DFT results

## Y_W substitutional defect in amorphous W₄N, mean over sites
r²SCAN results
remark: not checked against measurements; a learned potential made the glass
substitutional energy with respect to bulk yttrium and bulk tungsten: 1.34 eV

## Rh_Cu defect 4.1 Å below the Cu(111) surface
BEEF-vdW on rescaled rev-vdW-DF2 geometries results
remark: the same calculation in rev-vdW-DF2 missed its lab check on pure metals
substitutional energy of Rh at the Cu site (μ_Rh and μ_Cu from the pure solids): -0.14 eV

## Sb_Ta substitutional defect in amorphous Ta₄₀W₃₅Si₂₅, mean over sites
PBEsol on r2SCAN geometries results
remark: not checked against measurements; a learned potential made the glass; only 2 sites gave a value
substitutional energy with respect to bulk antimony and bulk tantalum: 1.99 eV

## N-terminated ε-TaN(10-11) with one Ta atom 0.6 Å below the surface replaced by Hf
BEEF-vdW on rescaled rev-vdW-DF2 geometries results
remark: the same calculation in rev-vdW-DF2 missed its lab check on pure metals
substitutional energy of Hf at the Ta site (μ_Hf and μ_Ta from the pure solids): -1.37 eV
ΔE_seg (this site minus the equivalent site at 3.7 Å depth): -0.11 eV

## Al-terminated NiAl(100) with one Ni atom 4.3 Å below the surface replaced by Si
BEEF-vdW on rescaled rev-vdW-DF2 geometries results
remark: the same calculation in rev-vdW-DF2 missed its lab check on pure metals; the clean slab may be magnetic
E_sub (Si from Si(s), Ni to FM Ni(s)): 2.19 eV

## substitutional Sc atom in the top layer of Pd(111)
rev-vdW-DF2 results
remark: this method missed its lab check on pure metals
substitutional energy of Sc at the Pd site (μ_Sc and μ_Pd from the pure solids): -3.56 eV
ΔE_seg (this site minus the equivalent site at 4.5 Å depth): 0.25 eV

## Sc-doped stepped Ru(10-15) (one dopant atom on the Ru site 0.8 Å below the surface)
r2SCAN+rVV10 on rescaled rev-vdW-DF2 geometries results
remark: the same calculation in rev-vdW-DF2 missed its lab check on pure metals
substitutional energy of Sc at the Ru site (μ_Sc and μ_Ru from the pure solids): -1.98 eV
ΔE_seg (this site minus the equivalent site at 3.9 Å depth): -1.41 eV

## Ga in place of one Si atom 0.7 Å below the Si/Ti-terminated TiSi(210) surface, axes b < c < a
rev-vdW-DF2 results
remark: this method missed its lab check on pure metals
ΔE_sub (Ga from GaH₃(g) − 3/2 H₂(g), Si to Si(s)): -0.90 eV
ΔE_seg (this site minus the equivalent site at 5.0 Å depth): -0.01 eV

## Pt in place of one Ni atom 5.0 Å below the Ni/Si-terminated NiSi(010) surface, axes b < a < c
RPBE on rescaled rev-vdW-DF2 geometries results
remark: the same calculation in rev-vdW-DF2 missed its lab check on pure metals
E_sub (Pt from Pt(s), Ni to FM Ni(s)): -0.26 eV

## Ge_W substitutional defect in amorphous W₅₀Si₂₀N₃₀, mean over sites
PBEsol on r2SCAN geometries results
remark: not checked against measurements; a learned potential made the glass
substitutional energy with respect to bulk germanium and bulk tungsten: 1.41 eV

## Re_W substitutional defect in amorphous W₅₀Si₂₀N₃₀, mean over sites
r²SCAN results
remark: not checked against measurements; a learned potential made the glass
substitutional energy with respect to bulk rhenium and bulk tungsten: 0.36 eV

## Pd in place of one Ir atom 2.3 Å below the Al/Ir-terminated IrAl(110) surface
rev-vdW-DF2 results
remark: this method missed its lab check on pure metals
substitutional energy of Pd at the Ir site (μ_Pd and μ_Ir from the pure solids): 0.01 eV
ΔE_seg (this site minus the equivalent site at 4.4 Å depth): -0.36 eV